{"formula": "ordered CaCuP0.5As0.5 (11-20)", "sg": "P-6m2", "case": "8.1-Å-thick slab", "xc": "N12-SX", "electron affinity [eV]": 2.44}
{"formula": "Ba4PdSeI2", "sg": "P2/m", "case": "neutral Se-on-Pd antisite, 32-atom cell", "xc": "DFT (PBEsol)", "density of states within about 0.4 eV of the Fermi level [states/eV per atom]": 0.661}
{"formula": "Ga3AlP3As", "sg": "Pmm2", "case": "neutral As-on-P antisite (site 4 of 6), 32-atom cell, from the pure elements", "xc": "r2SCAN meta-GGA", "formation energy [eV]": 0.21}
{"formula": "AgCu2Al4", "sg": "I4mm", "case": "point defect Mn_Cu (next to 8 Al and 4 Cu), 1/10 substitution", "xc": "DFT-LDA", "density of states within about 0.4 eV of the Fermi level [states/eV per atom]": 0.402, "spin polarisation near the Fermi level [%]": -8.07}
{"formula": "TaRhZn2", "sg": "P4mm", "case": "neutral point defect v_Ta, relative to the pure elements, supercell of 32 atoms", "xc": "DFT (PBEsol)", "formation energy [eV]": 2.26}
{"formula": "Zr2PtGa2", "sg": "P4/mbm", "xc": "MACE-MPA-0 (machine-learned potential)", "bulk modulus [GPa]": 132}
{"formula": "BiSb5Se2Te7", "sg": "P3m1", "case": "neutral point defect v_Sb (site 5 of 5), relative to the pure elements, supercell of 45 atoms", "xc": "r²SCAN+D3(BJ)-ATM", "remark": "doubtful: it includes the strain energy of another functional's geometry", "formation energy [eV]": 1.50}
{"formula": "Ti2NbMo5", "sg": "I4/mmm", "xc": "DFT-LDA", "density of states within about 0.4 eV of the Fermi level [states/eV per atom]": 1.035}
{"formula": "Ag2SnTe3", "sg": "Cc", "case": "neutral point defect v_Ag (site 1 of 2), relative to the pure elements, supercell of 36 atoms", "xc": "DFT-LDA", "remark": "doubtful: it includes the strain energy of another functional's geometry", "formation energy [eV]": 0.64}
{"formula": "Co3PdPtNi3", "sg": "Fmmm", "xc": "PET-OMat-S (machine-learned potential)", "shear modulus (Hill average) [GPa]": 91.87, "Young's modulus (Hill average) [GPa]": 234.9, "highest zone-centre vibration of the computed cell [cm⁻¹]": 261.6, "energy of mixing from Co3Pt2Ni3 and Co3Pd2Ni3 in the Pmmm structure [meV/atom]": -2.919, "Poisson's ratio (Hill average)": 0.279, "longitudinal speed of sound in a polycrystal [km/s]": 5.168}
{"formula": "ordered SbGaS0.5Te2.5", "sg": "Cm", "xc": "optB88-vdW", "density of states within about 0.4 eV of the Fermi level [states/eV per atom]": 0.233}
{"formula": "hcp Sn", "sg": "P63/mmc", "case": "(0001) surface, 21.3 Å film", "xc": "MS0", "computed band gap [eV]": 0.00, "experimental value": "bulk Sn (α, Fd-3m): band gap 0.0 eV (0 K)"}